First-principles data

SOGGA gives Ta2CuAl [I4/mmm] a ρλ product along [001] of 29.85 10⁻¹⁶ Ω m².